Computed values

formula & space group & method & formation energy from the elements [eV atom⁻¹] \\
\hline
orthorhombic SrFe$_{2}$OSe$_{2}$ & Pmmn & r2SCAN & -1.38 \\